Simulation summary

BLYP predicts that a cadmium dopant on a silicon site in Si₂N₂O in Cmc2₁ (1 in 16) has a theoretical maximum bandgap in the neighbourhood of the Fermi energy of 4.258 eV and a theoretical energy gap between occupied and unoccupied states of 0.033 eV.
r2SCANh predicts that a neutral H vacancy in CaZnPH in P63mc (32-atom cell) (remark: doubtful) has a theoretical maximum bandgap in the neighbourhood of the Fermi energy of 0.661 eV.